Computed values

[HSE06] monoclinic HfO2 (P21/c), C on O's site next to a vacancy of O: binding energy (positive if they attract) (C_O(+2) + v_O(+2) → C_O–v_O(+4)) = 0.24 eV, binding energy (positive if they attract) (C_O(-2) + v_O(+2) → C_O–v_O(0)) = 2.00 eV, binding energy (positive if they attract) (C_O(-2) + v_O(+1) → C_O–v_O(-1)) = 1.10 eV, binding energy (positive if they attract) (C_O(-2) + v_O(0) → C_O–v_O(-2)) = 0.29 eV
[HSE06] β-gallium(III) oxide, sulfur-vacancy pair (S_O–V_Ga) (remark: S_O–v_Ga can rearrange into a lower defect; v_Ga can rearrange into a lower defect): binding energy (positive if they attract) (S_O(0) + v_Ga(0) → S_O–v_Ga(0)) = 4.09 eV, binding energy (positive if they attract) (S_O(0) + v_Ga(-1) → S_O–v_Ga(-1)) = 2.53 eV, binding energy (positive if they attract) (S_O(0) + v_Ga(-3) → S_O–v_Ga(-3)) = 0.64 eV